Calculated properties

Formula & Case & Functional & Remark & Transverse orbital magnetoresistance Δρ/ρ (averaged over three axes, with field times mean free path at 100 T nm) [%] & Transverse orbital magnetoresistance Δρ/ρ (averaged over three axes, with field times mean free path at 1000 T nm) [%] & Longitudinal orbital magnetoresistance Δρ/ρ (averaged over three axes, with field times mean free path at 100 T nm) [%] & Longitudinal orbital magnetoresistance Δρ/ρ (averaged over three axes, with field times mean free path at 1000 T nm) [%] \\
\hline
Mo₂GaC MAX phase & r²SCAN geometry & PBEsol + Boltzmann transport with a constant mean free path & not checked against measurements & 0.67 & 23 & 0.23 & 5.4 \\